Calculated properties

KCNTe (Pbcm) was studied in DFT-PBEsol, where its directionally averaged hole effective mass (harmonic mean) equals 2.041 m_e, its modulus of rigidity (Hill average) equals 7.12 GPa, its aggregate Young's modulus Y (VRH) equals 18.27 GPa, its Poisson's ratio (Voigt–Reuss–Hill average) equals 0.283 and its longitudinal wave velocity of the polycrystalline aggregate equals 2.703 km/s.

Within DFT-PBE, ordered Hf0.75Ti0.25O2 (I-42m, tetragonal) (-2.4% [110] uniaxial strain) is found to have a directionally averaged hole effective mass (harmonic mean) of 1.746 m_e, a strain energy of 0.170 meV per atom and a σ (uniaxial, tension positive) of -0.708 GPa.

Within PBE+D3(BJ), Al2CuAgSe4 (I-4, tetragonal) is found to have a directionally averaged hole effective mass (harmonic mean) of 0.364 m_e.

Within DFT-PBE, Pb4S2SeTe (P2/m) (remark: doubtful) is found to have a directionally averaged hole effective mass (harmonic mean) of 0.131 m_e.